hexagonal La2O3 [P-3m1], C on O's site, net spin 0 μB at charge +4 and 1 μB at charge +3, in a metastable form at charge +3 by HISS (remark: it has rearranged away from the named sites; one charge is never the lowest (negative U); the host also self-traps holes; such barriers missed their lab check, and real ones can be far lower) → classical capture barrier from the configuration-coordinate curves (hole capture at charge +3) 0.70 eV, Marcus capture barrier (hole capture at charge +3) 0.93 eV
amorphous In-Ga mixed oxide with a molar In-to-Ga ratio of 3:1, In atom (with a share of the trapped electrons; neighbours O at 2.10, 2.25, 2.26 and 2.44 Å; nearest metal In at 3.04 Å; 1.68 Å from the defect) at an O vacancy (charge 0; the missing O was bonded to 4 In; nearest metals In at 1.7 Å, In at 2.3 Å, In at 2.6 Å, In at 2.7 Å and Ga at 2.9 Å) by r2SCAN meta-GGA (remark: such values missed their lab check, which had only other elements; a learned potential made the glass; it may ionize in a larger cell; the sign means little, as η is near 1) → quadrupole coupling C_Q of ¹¹⁵In 212 MHz, field-gradient asymmetry η 0.91
[Ca(NO3)(OH)(H2O)4] dissolved in water, octahedral, singlet, ligand bound by 1 O; ligand, in any protonation state: nitrate by B3LYP-D4/C-PCM with 12 explicit outer waters (remark: a species may have a lower form) → mean bond length from Ca to the ligand's O 2.389 Å, mean bond length from Ca to hydroxide 2.280 Å, mean bond length from Ca to water 2.393 Å, number of hydrogen bonds donated to the outer waters 7, number of hydrogen bonds accepted from the outer waters 5
interstitial H near the interface of Al2O3 on cation-terminated In0.5Ga0.5As(001), 0.1 Å into the amorphous Al2O3 from interface 1, the upper cation-terminated (001) face of In0.5Ga0.5As against Al2O3, bonded to 1 O at charge +1, bonded to 1 O at charge -1 by HISS (remark: one site in one model; one charge is only metastable; the H stays a proton, with its electrons on the stack's own atoms; its depth differs with its charge; the same calculation in HSE06 missed its lab check) → transition level above valence band of In0.5Ga0.5As (+1/0) 1.54 eV, transition level above valence band of In0.5Ga0.5As (+1/-1) 1.29 eV
NbN [P-6m2, #187], interstitial F (F_i) diffusion, along [001], the fastest diffusion direction by r²SCAN + harmonic transition-state theory (remark: not checked against measurements) → log10 of the diffusivity in m²/s (100 °C) -47.8, log10 of the diffusivity in m²/s (400 °C) -29.2, log10 of the diffusivity in m²/s (800 °C) -20.5, activation energy of diffusion (Arrhenius slope at 400 °C) 3.10 eV, log10 of the diffusion prefactor D0 in m²/s (400 °C) -6.0
amorphous In-Zn mixed oxide with a molar In-to-Zn ratio of 1:3, Zn atom (bonded to 5 O; 3.75 Å from the defect) at an O vacancy holding one H (charge -1; as H on metal; the missing O was bonded to 1 In and 3 Zn; nearest metals In at 1.7 Å, Zn at 1.9 Å, Zn at 2.0 Å, Zn at 2.2 Å and Zn at 3.1 Å) by r2SCAN meta-GGA (remark: such values missed their lab check; a learned potential made the glass; it may ionize in a larger cell; metals trap two of the electrons, and in HSE06 such forms are almost never as stable as charge +1) → quadrupole coupling C_Q of ⁶⁷Zn -13.9 MHz, field-gradient asymmetry η 0.69
transition state of the gas-phase ligand exchange Sn(N(CH3)2)4 + Al(CH3)3 → Sn(N(CH3)2)3(CH3) + Al(N(CH3)2)(CH3)2, singlet reaction channel by ωB97X-D3(BJ) → Al-N distance (forming bond) 1.84 Å, Al-N Mayer bond order (forming bond) 0.81
an O vacancy with added 2 F near the interface of amorphous Al2O3 on β-Ga2O3(-201), 1.1 Å into the β-Ga2O3 from interface 1 by r2SCAN meta-GGA (remark: one site in one model; not checked against measurements) → binding energy (positive if bound) relative to 2 free F atoms (charge 0 before and after) 7.65 eV, binding energy (positive if bound) relative to 2 free F atoms (Fermi level at mid-gap of β-Ga2O3) 7.65 eV, binding energy (positive if bound) relative to 2 free F atoms (Fermi level at the CBM of β-Ga2O3) 7.65 eV
H-passivated GaP(001) with a 2×2 reconstruction, reaction Ga(C2H5)3(g) + H* → Ga(C2H5)2* + C2H6(g) (exchange with a surface group; the molecule's C atom bonds to the surface group's H atom, and the rest of the molecule stays on the surface) at a surface P atom, one H per dimer, 1.18 nm² cell by rev-vdW-DF2//r²SCAN+rVV10 (remark: not checked against measurements; includes a rearrangement after desorption) → desorption energy of the gaseous product -0.09 eV
O vacancy complexed with NH near the o-HfO2(100)/a-SiO2 heterointerface, in orthorhombic HfO2, 0.3 Å from interface 1 by r2SCAN meta-GGA (remark: one site in one model; a metastable level in HSE06; the passivant doesn't stay bonded at the defect; a nearby site is lower; a lower state of another sort isn't counted; includes a wider rearrangement of the stack; its depth differs with its charge; the same calculation in HSE06 missed its lab check) → transition level above valence band of orthorhombic HfO2 (+3/+2) 1.39 eV
the reaction IrF6* → IrF5* + F* on Ir(211) precovered with 3.7 Al per nm², 1.09 nm² cell by optB88-vdW//rev-vdW-DF2 (remark: the same calculation in rev-vdW-DF2 missed its lab check on clean surfaces' barriers; the surface itself rearranges) → energy of the transition state relative to the gas-phase reactant -5.89 eV
reaction Ni(Me-amd)2(g) + 4 H2O2(g) → Ni(s) + 4 CO2(g) + 4 HCN(g) + 11 H2(g), Me-amd: N,N'-dimethylacetamidinate by optB88-vdW//rev-vdW-DF2 (remark: this method missed its lab check, putting depositions too far uphill) → electronic reaction energy -3.92 eV, reaction free energy with each gas at 1 bar (200 °C) -14.90 eV, reaction free energy with each gas at 1 bar (300 °C) -16.68 eV, reaction free energy with each gas at 1 bar (400 °C) -18.47 eV
amorphous In-Zn mixed oxide with a molar In-to-Zn ratio of 5:1, Zn atom (bonded to 5 O; 3.37 Å from the defect) at interstitial H (charge -1; as H on metal; nearest metals In at 1.9 Å, In at 1.9 Å, In at 3.1 Å, In at 3.3 Å and Zn at 3.4 Å) by LAK on r²SCAN geometries (remark: such values missed their lab check; a learned potential made the glass; usually not the lowest form at this charge; the sign means little, as η is near 1) → quadrupole coupling C_Q of ⁶⁷Zn -26.1 MHz
bare (111) slab of bixbyite-phase In2O3, C atom (bonded to H and 2 C; one of 5 alike) of intact adsorbed aniline, surface concentration Γ = 0.56 nm⁻² by PBEsol ΔSCF on r²SCAN+rVV10 geometries → core-level C 1s binding energy (from the vacuum level of the adsorbate-free surface, calibrated to one measured line) 290.33 eV
HfN [Fm-3m, #225], stretched along [110], otherwise unconstrained by r2SCAN meta-GGA (remark: past the first instability in r2SCAN) → strain energy (at 20% tensile strain) 377.8 meV/atom, strain energy (at 22.5% tensile strain) 453.1 meV/atom, strain energy (at 25% tensile strain) 529.1 meV/atom, strain energy (at 27.5% tensile strain) 605.2 meV/atom, strain energy (at 30% tensile strain) 681.7 meV/atom, strain energy (at 32.5% tensile strain) 758.4 meV/atom
interstitial oxygen just below the Si/Ti-terminated (210) surface of TiSi, axes b < c < a, the most weakly bound atom of an adsorbed layer of 10.3 O atoms/nm² (10 per cell), with the others left on the surface, most stable site up to 2.15 Å deep by rev-vdW-DF2 → vibrational frequency of O in the fixed host (lowest of three modes) 389 cm⁻¹, vibrational frequency of O in the fixed host (middle of three modes) 494 cm⁻¹, vibrational frequency of O in the fixed host (highest of three modes) 666 cm⁻¹
S at the (11-22)[1-100] symmetric tilt boundary in hexagonal close-packed Ru, 1.06 solute atoms/nm² by RPBE (remark: the same calculation in r2SCAN missed its lab check) → segregation energy from its most stable site in bulk Ru (negative if bound) (most stable site) -0.82 eV
HfO2 + 6.25 at.% Y + 3.12 at.% Mo (cation basis), orthorhombic Pbca, antipolar, stress-free, Hf29Y2MoO64 SQS supercell, one configuration by HSE06 on r²SCAN+rVV10 geometries (remark: not checked against measurements) → highest filled level relative to the polar Pca21 phase's (aligned at the anions) -0.13 eV, lowest empty level relative to the polar Pca21 phase's (aligned at the anions) -0.04 eV
amorphous In-Ga mixed oxide with a molar In-to-Ga ratio of 2:1, O atom (bonded to 3 In and 1 Ga at 1.86 to 2.41 Å), pristine, quenched model 4 by HSE06 on r²SCAN geometries (remark: such values missed their lab check; a learned potential made the glass) → quadrupole coupling C_Q of ¹⁷O 3.09 MHz
aqueous transformation of the reactants HF and Ga(OH)2(NHGaCl2(H2O))(H2O) into the products Ga(OH)2(NH2)(H2O) and GaFCl2(H2O), 1 M in pure H2O, no dissociation, no explicit solvent waters by LC-ωPBE-D3(BJ)/SMD//B3LYP-D4 (remark: checked against only a few measurements; the continuum hydrates HF too weakly) → Gibbs energy of reaction at 25 °C -31.9 kJ/mol
AlN [P63mc], cleavage through a sheet of Mn on Al sites in the (10-10) plane, wurtzite structure, 1.62 Mn per nm² or 1 per 4 primitive cells of the plane, neutral cell, cut between atomic planes 1.79 Å apart, with Al and N outermost on both sides by HSE06 on r²SCAN geometries (remark: not checked against measurements; may depend on the slab's thickness) → change in the relaxed work of separation per Mn atom (its segregation energy from the crystal to the new surface, negative if it embrittles) -1.37 eV, relative change in the relaxed work of separation (from the pure crystal's) -7.6 %, relaxed work of separation (both faces together) 4.32 J/m²
α-cristobalite SiO2(101) surface with 4.9 single silanol groups per nm², band of the bend of OH bonded to Hf and Si (one mode per cell) at the reacting site after the step Hf-O-H* + TiCl4 → Hf-O-TiCl3* + HCl (earlier: HfCl4 binds at O-H and loses Cl as HCl, then H2O replaces the grafted group's Cl with OH, releasing HCl (three times)), cell covering 1.6 square nanometres by r²SCAN+rVV10 (remark: not checked against measurements; the product may have lower forms) → infrared intensity (per cell, field normal to the surface) 130 km/mol
the aqueous cleavage of the Si-O bond of Si(OH)2F-OSi(OH)3 (a cluster model of SiO2) by acid hydrolysis with H3O⁺, 2 further explicit waters, etchant at 1 mol/L, associative path by LC-ωPBE-D3(BJ)/SMD//B3LYP-D4 (remark: this method missed its lab check; probably too high, as the hydronium must stay beside the bond) → Gibbs energy barrier at 25 °C (largest rise from the reactants or any minimum reached first) 83.1 kJ/mol, log10 of the Eyring rate per bond in s⁻¹ (25 °C, 1 mol/L of etchant) -1.8
the gas-phase reaction LaCp2(NCO) → LaCp2 + NCO by PBE0-D3(BJ) (remark: not checked against measurements) → reaction entropy at 298 K and 1 bar 157 J/(mol K)